Computed values

formula  theory  remark  net Bader charge on the adsorbate [e]  work function change on adsorption (one adsorbate per 1.35 nm²) [eV]  highest harmonic wavenumber of the adsorbate [cm-1]
adsorbed SiH$_{2}$N(C(CH$_{3}$)(NCH$_{3}$))(CH$_{3}$) on the (10$\bar{1}$5) surface of ruthenium  rev-vdW-DF2  some starts fell apart, so it may be short-lived  -0.28  -0.69  3028